Computed values

compound  space group  functional  ΔE_f [eV/atom]  experimental value
LiCe2Cu2Si3  Cmcm  DFT (r2SCAN)  -0.6  -
YHfTaO₆  #9  DFT (r2SCAN)  -3.6  -
KTlS₂  #140  HSEsol  -0.7  -
Rb₂MnPdCl₆  #123  r2SCAN+U+rVV10  -1.6  -
AgBiSe₂  #11  r2SCAN+rVV10  -0.3  AgBiSe2 (P-3m1): formation enthalpy -94.1 kJ/mol, or -0.244 eV/atom (298 K, EMF)
LaNi₃  #166  DFT (r2SCAN)  -0.3  formation enthalpy -84.1 kJ/mol, or -0.218 eV/atom
Y2TeI4  C2/m  DFT (r2SCAN)  -1.6  -
ordered Mg₀.₈Cd₀.₂S  #119  r2SCANh  -1.5  -
Be5AlC3  R-3m  DFT (r2SCAN)  -0.2  -
FeF₃  #4  r2SCAN+U  -2.6  FeF3 (trigonal, R-3c): formation enthalpy -1042 kJ/mol
VClF₂  #15  r2SCAN+U  -2.6  -
Ga2ZrTe4  P-3m1  DFT (r2SCAN)  -0.7  -